Calculated properties

r2SCAN on HSE06 geometries run on monoclinic ZrO2 (P21/c), Zn on Zr's site, charge -1, spin 1/2, about C1 symmetry, nucleus: Zr with 7 O at 2.08 to 2.20 Å, 2.08 Å from the atom with the most spin (remark: this charge is never the stable one) finished: quadrupole coupling eQVzz/h of ⁹¹Zr = -36.0 MHz, net spin on the atom (in its Voronoi cell) = -0.018 electrons